Simulation summary

rev-vdW-DF2 run on Hf3Te2 (I4/mmm), Ta incorporated on the Hf sublattice (13-fold site), 1 in 15 finished: density of states within about 0.4 eV of the Fermi energy = 0.567 states/eV per atom
DFT-PBEsol run on Au2Zn2Al (P2/c) finished: density of states within about 0.4 eV of the Fermi energy = 0.287 states/eV per atom